Simulation summary

According to PBE0+D3(BJ), ordered Ba0.5Sr0.5ZrO3 in P4/mmm (remark: doubtful: it includes the strain energy of another functional's geometry) has an excess enthalpy over a mechanical mixture of Pm-3m BaZrO3 and Pm-3m SrZrO3 of 1.160 meV atom⁻¹.